Calculated properties

Crystal, Symmetry, Case, Functional, Remark, ⁶⁹Ga isotropic hyperfine coupling [MHz], Dipolar hyperfine coupling T(⁶⁹Ga) (A∥ = A_iso + 2T) [MHz]
wurtzite GaN, P63mc, "F on N's site next to P on N's site, charge +1, spin 1/2, about C1 symmetry, nucleus: Ga with 3 N at 1.94 Å and 1 P at 2.25 Å, 3.6 Å from the atom with the most spin", DD-PBE0 on HSE06 geometries, this charge is never the stable one; the isotropic part lacks core polarization, 43.2, 2.71